First-principles data

Ca-Mg-Cu-Sn compound CaMg2Cu2Sn2 [R-3m]; r2SCAN meta-GGA; lightness (L*) 74; a* value 6; CIE 1976 b* coordinate -7; chroma C* 10
yttrium cobalt silicide Y2CoSi3 [P6/mmm]; r2SCAN meta-GGA; lightness (L*) 72; a* value 1; CIE 1976 b* coordinate 0.00; chroma C* 1
francium lead antimonide FrPbSb [C2/m]; r2SCAN+rVV10; lightness (L*) 67; a* value 0.00; CIE 1976 b* coordinate -3; chroma C* 3
BaCuIn3 [I4mm]; r2SCAN meta-GGA; lightness (L*) 78; a* value 4; CIE 1976 b* coordinate -1; chroma C* 4
strontium iridium copper carbide Sr2IrCuC [P4/mmm]; r2SCAN meta-GGA; lightness (L*) 74; a* value 0.00; CIE 1976 b* coordinate 4; chroma C* 4
strontium rhodium arsenide SrRhAs [I4_1md]; r2SCAN meta-GGA; lightness (L*) 75; a* value -1; CIE 1976 b* coordinate 2; chroma C* 2
LaScPt2Si2 [P-3m1]; r2SCAN meta-GGA; lightness (L*) 72; a* value -3; CIE 1976 b* coordinate 2; chroma C* 4
Y2MgAu4Al3 [P-4m2]; r2SCAN meta-GGA; lightness (L*) 80; a* value -2; CIE 1976 b* coordinate 14; chroma C* 14